Q: What does LDA on r2SCAN+rVV10 geometries give for Al substituting for Hf paired with an O vacancy at the 180° domain wall on (100) in polar orthorhombic (Pca2₁) HfO2 (for a complex in the +1 charge state at (0, 0, 0) and (0.25, -0.25, 0.25) of the nonpolar parent cell, one per 51 Å² of wall, 3-fold oxygen site, tetragonal distortion unreversed, polar layers in registry) (remark: not checked against measurements; uncorrected for its images' field, which can attract the wall)?
A: The energy difference between the two domains (absolute value) is 0.716 eV.

Q: What does PBEsol on r2SCAN+rVV10 geometries give for Y substituting for Hf paired with an O vacancy at the 180° domain wall on (010) in polar orthorhombic (Pca2₁) Hf0.5Zr0.5O2 (unchanged tetragonal pattern, no offset of the polar layers, alternating (001) cation layers, defect complex of charge +1 at (0, 0, 0) and (0.25, -0.25, -0.25) in the nonpolar parent's unit cell, 3-coordinated O site, one complex per 53 Å² of domain wall) (remark: not checked against measurements; uncorrected for its images' field, which can attract the wall; the defect changes its form as the wall passes)?
A: The energy difference between the two domains (absolute value) is 0.062 eV.

Q: What does PBEsol on r2SCAN+rVV10 geometries give for La substituting for Hf at the 180° domain wall on (100) in ferroelectric orthorhombic (Pca2_1) HfO2 (no sign change of the tetragonal X_2⁻ mode, polar layers in register, net charge -1, defect at fractional position (0.5, 0, 0.5) of the nonpolar parent, wall area 51 Å² per defect) (remark: not checked against measurements; uncorrected for its images' field, which can attract the wall)?
A: The energy difference between the two domains (absolute value) is 0.001 eV.

Task: estimate the HSE06 on r2SCAN+rVV10 geometries result for Y substituting for Zr paired with an O vacancy at the 180° domain wall on (100) in polar orthorhombic (Pca2₁) ZrO2 (for a complex in the +1 charge state at (0, 0, 0) and (0.25, -0.25, 0.25) of the nonpolar parent cell, one per 51 Å² of wall, 3-fold oxygen site, tetragonal distortion unreversed, polar layers in registry) (remark: not checked against measurements; the defect changes its form as the wall passes; uncorrected for its images' field, which can attract the wall).
Answer: energy difference between the two domains (absolute value) 0.072 eV

Task: estimate the r2SCAN on r2SCAN+rVV10 geometries result for Gd substituting for Hf paired with an O vacancy at the 180° domain wall on (010) in polar orthorhombic (Pca2₁) HfO2 (for a complex in the +1 charge state at (0, 0, 0) and (0.25, -0.25, -0.25) of the nonpolar parent cell, one per 53 Å² of wall, 3-fold oxygen site, tetragonal distortion unreversed, polar layers in registry) (remark: not checked against measurements; the defect's form is only metastable; uncorrected for its images' field, which can attract the wall; the defect changes its form as the wall passes).
Answer: energy difference between the two domains (absolute value) 0.167 eV

Task: estimate the r2SCAN on r2SCAN+rVV10 geometries result for Al in place of Hf paired with a vacancy of O at the 180° domain wall on (100) in polar orthorhombic (Pca21) Hf0.5Zr0.5O2 (with the tetragonal pattern kept and the polar layers in register, cations ordered in planes that alternate along c, charge +1, defect at (0, 0, 0) and (0.25, -0.25, 0.25) of the non-polar parent's cell, 3-fold O site, one defect per 51 Å² of wall) (remark: not checked against measurements; the defect partly reverses its neighbours; the defect changes its form as the wall passes; uncorrected for its images' field, which can attract the wall).
Answer: energy difference between the two domains (absolute value) 0.361 eV

Task: estimate the r2SCAN+rVV10 result for an interstitial O at the 180° domain wall on (010) in polar orthorhombic (Pca21) HfO2 (no sign change of the tetragonal X_2⁻ mode, polar layers in register, net charge -2, defect at fractional position (0, 0, 0.5) of the nonpolar parent, wall area 53 Å² per defect) (remark: not checked against measurements; the defect partly reverses its neighbours; the defect changes its form as the wall passes; uncorrected for its images' field, which can attract the wall).
Answer: energy difference between the two domains (absolute value) 0.001 eV

Q: What does LDA on r2SCAN+rVV10 geometries give for a proton bound to oxygen at the 180-degree domain wall on (100) in polar orthorhombic (Pca21) Hf0.5Zr0.5O2 (charge state +1, 3-fold O site, defect position (0.25, 0.75, 0.25) in the cell of the nonpolar parent phase, alternating cation layers along c, tetragonal pattern and polar-layer registry preserved, 1 defect/51 Å² of wall) (remark: not checked against measurements; uncorrected for its images' field, which can attract the wall)?
A: The energy difference between the two domains (absolute value) is 0.017 eV.

Task: estimate the HSE06 on r2SCAN+rVV10 geometries result for Y in place of Hf paired with a vacancy of O at the 180° domain wall on (100) in polar orthorhombic (Pca21) HfO2 (with the tetragonal pattern kept and the polar layers in register, charge +1, defect at (0, 0, 0) and (0.25, -0.25, 0.25) of the non-polar parent's cell, 3-fold O site, one defect per 51 Å² of wall) (remark: not checked against measurements; the defect changes its form as the wall passes; uncorrected for its images' field, which can attract the wall).
Answer: energy difference between the two domains (absolute value) 0.124 eV

Q: What does HSE06 on r2SCAN+rVV10 geometries give for V_O at the 180° (100) DW in polar o-phase Hf0.5Zr0.5O2 (Pca2_1) (charge state 0, 3-fold O site, defect position (0.25, 0.75, 0.25) in the cell of the nonpolar parent phase, alternating cation layers along c, tetragonal pattern and polar-layer registry preserved, 1 defect/51 Å² of wall) (remark: not checked against measurements)?
A: The energy difference between the two domains (absolute value) is 0.002 eV.

Task: estimate the PBEsol on r2SCAN+rVV10 geometries result for Si substituting for Hf at the 180° domain wall on (100) in ferroelectric orthorhombic (Pca2_1) Hf0.5Zr0.5O2 (no reversal of the tetragonal pattern, no shift between polar layers, [001]-ordered alternating cation planes, defect charge 0 e, site (0, 0, 0) in the nonpolar parent cell, areal defect density on the wall 1/(51 Å²)) (remark: not checked against measurements; the defect partly reverses its neighbours).
Answer: energy difference between the two domains (absolute value) 0.016 eV

Task: estimate the HSE06 on r2SCAN+rVV10 geometries result for N in place of O at the 180° domain wall on (100) in polar orthorhombic (Pca21) ZrO2 (with the tetragonal pattern kept and the polar layers in register, charge -1, defect at (0.25, 0.75, 0.25) of the non-polar parent's cell, 3-fold O site, one defect per 51 Å² of wall) (remark: not checked against measurements; uncorrected for its images' field, which can attract the wall).
Answer: energy difference between the two domains (absolute value) 0.001 eV

Task: estimate the HSE06 on r2SCAN+rVV10 geometries result for La substituting for Zr at the 180° domain wall on (010) in ferroelectric orthorhombic (Pca2_1) ZrO2 (no sign change of the tetragonal X_2⁻ mode, polar layers in register, net charge -1, defect at fractional position (0, 0, 0) of the nonpolar parent, wall area 54 Å² per defect) (remark: not checked against measurements; uncorrected for its images' field, which can attract the wall).
Answer: energy difference between the two domains (absolute value) 0.000 eV

Task: estimate the HSE06 on r2SCAN+rVV10 geometries result for a proton bound to O at the 180° domain wall on (11-20) in R3c LiTaO3 (Y-type domain wall, defect charge +1, position (0.25, 0.625, 0.875) referred to the paraelectric parent's rhombohedral cell, one defect per 81 Å² in the wall plane) (remark: not checked against measurements; uncorrected for its images' field, which can attract the wall).
Answer: energy difference between the two domains (absolute value) 0.004 eV

Task: estimate the PBEsol on r2SCAN+rVV10 geometries result for Al in place of Zr paired with a vacancy of O at the 180° domain wall on (100) in polar orthorhombic (Pca21) ZrO2 (with the tetragonal pattern kept and the polar layers in register, charge +1, defect at (0, 0, 0) and (0.25, -0.25, 0.25) of the non-polar parent's cell, 3-fold O site, one defect per 51 Å² of wall) (remark: not checked against measurements; the defect partly reverses its neighbours; uncorrected for its images' field, which can attract the wall).
Answer: energy difference between the two domains (absolute value) 0.228 eV

Task: estimate the r2SCAN on r2SCAN+rVV10 geometries result for Sr substituting for Hf at the 180° domain wall on (100) in ferroelectric orthorhombic (Pca2_1) HfO2 (no sign change of the tetragonal X_2⁻ mode, polar layers in register, net charge -2, defect at fractional position (0, 0, 0) of the nonpolar parent, wall area 51 Å² per defect) (remark: not checked against measurements; uncorrected for its images' field, which can attract the wall).
Answer: energy difference between the two domains (absolute value) 0.009 eV

Q: What does HSE06 on r2SCAN+rVV10 geometries give for Gd substituting for Hf at the 180° domain wall on (010) in ferroelectric orthorhombic (Pca2_1) Hf0.5Zr0.5O2 (no reversal of the tetragonal pattern, no shift between polar layers, [001]-ordered alternating cation planes, defect charge -1 e, site (0, 0, 0) in the nonpolar parent cell, areal defect density on the wall 1/(53 Å²)) (remark: not checked against measurements; uncorrected for its images' field, which can attract the wall)?
A: The energy difference between the two domains (absolute value) is 0.001 eV.

Q: What does HSE06 on r2SCAN+rVV10 geometries give for Sr substituting for Hf at the 180° domain wall on (010) in ferroelectric orthorhombic (Pca2_1) Hf0.5Zr0.5O2 (no reversal of the tetragonal pattern, no shift between polar layers, [001]-ordered alternating cation planes, defect charge -2 e, site (0, 0, 0) in the nonpolar parent cell, areal defect density on the wall 1/(53 Å²)) (remark: not checked against measurements; uncorrected for its images' field, which can attract the wall)?
A: The energy difference between the two domains (absolute value) is 0.003 eV.

Q: What does HSE06 on r2SCAN+rVV10 geometries give for a proton bound to oxygen at the 180-degree domain wall on (100) in polar orthorhombic (Pca21) ZrO2 (no sign change of the tetragonal X_2⁻ mode, polar layers in register, net charge +1, defect at fractional position (0.25, 0.75, 0.25) of the nonpolar parent, O site with CN = 3, wall area 51 Å² per defect) (remark: not checked against measurements; uncorrected for its images' field, which can attract the wall)?
A: The energy difference between the two domains (absolute value) is 0.008 eV.

Task: estimate the LDA on r2SCAN+rVV10 geometries result for H substituting for O at the 180° domain wall on (100) in ferroelectric orthorhombic (Pca2_1) HfO2 (with the tetragonal pattern reversed and the polar layers in register, charge +1, defect at (0.25, 0.75, 0.25) of the non-polar parent's cell, 3-fold O site, one defect per 51 Å² of wall) (remark: not checked against measurements; uncorrected for its images' field, which can attract the wall).
Answer: energy difference between the two domains (absolute value) 0.000 eV

Q: What does HSE06 on r2SCAN+rVV10 geometries give for substitutional Ce on the Hf site at the 90° head-to-tail (011) domain wall of orthorhombic Pca2_1 HfO2 (twin by axis permutation (a,c,b), exchanging b and c, net defect charge 0, position (0, 0, 0) in the nonpolar prototype cell, A_wall = 74 Å² per defect) (remark: not checked against measurements)?
A: The energy difference between the two domains (absolute value) is 0.000 eV.

Q: What does r2SCAN on r2SCAN+rVV10 geometries give for Nb substituting for Li at a (11-20)-oriented 180° domain wall in R3c LiNbO3 (Y-type domain wall, defect charge +4, position (0.25, 0.25, 0.25) referred to the paraelectric parent's rhombohedral cell, one defect per 82 Å² in the wall plane) (remark: not checked against measurements; uncorrected for its images' field, which can attract the wall)?
A: The energy difference between the two domains (absolute value) is 0.000 eV.

Task: estimate the PBEsol on r2SCAN+rVV10 geometries result for Zr substituting for Hf at the 180° domain wall on (100) in ferroelectric orthorhombic (Pca2_1) HfO2 (no sign change of the tetragonal X_2⁻ mode, polar layers in register, net charge 0, defect at fractional position (0, 0, 0) of the nonpolar parent, wall area 51 Å² per defect) (remark: not checked against measurements).
Answer: energy difference between the two domains (absolute value) 0.000 eV

Task: estimate the PBEsol on r2SCAN+rVV10 geometries result for N substituting for O at the 180° domain wall on (100) in ferroelectric orthorhombic (Pca2_1) Hf0.5Zr0.5O2 (with the tetragonal pattern reversed and the polar layers in register, cations ordered in planes that alternate along c, charge -1, defect at (0.25, 0.25, 0.25) of the non-polar parent's cell, 4-fold O site, one defect per 51 Å² of wall) (remark: not checked against measurements; uncorrected for its images' field, which can attract the wall).
Answer: energy difference between the two domains (absolute value) 0.007 eV

Q: What does r2SCAN+rVV10 give for La in place of Hf at the 180° domain wall on (100) in polar orthorhombic (Pca21) Hf0.5Zr0.5O2 (with the tetragonal pattern reversed and the polar layers in register, cations ordered in planes that alternate along c, charge -1, defect at (0, 0, 0) of the non-polar parent's cell, one defect per 51 Å² of wall) (remark: not checked against measurements; uncorrected for its images' field, which can attract the wall)?
A: The energy difference between the two domains (absolute value) is 0.002 eV.

Q: What does PBEsol on r2SCAN+rVV10 geometries give for V_O at the 180° (100) DW in polar o-phase ZrO2 (Pca2_1) (with the tetragonal pattern reversed and the polar layers in register, charge +2, defect at (0.25, 0.25, 0.25) of the non-polar parent's cell, 4-fold O site, one defect per 51 Å² of wall) (remark: not checked against measurements; uncorrected for its images' field, which can attract the wall)?
A: The energy difference between the two domains (absolute value) is 0.007 eV.

Task: estimate the r2SCAN on r2SCAN+rVV10 geometries result for yttrium substituting for aluminum at the 180-degree domain wall on (21-30) in wurtzite AlN (inversion domain boundary (IDB*) stepping via migration of its kinks, kink spacing 2½ cells, -2% biaxial strain normal to the polar axis, q = 0, 81 Å² of wall per defect) (remark: not checked against measurements).
Answer: energy difference between the two domains (absolute value) 0.000 eV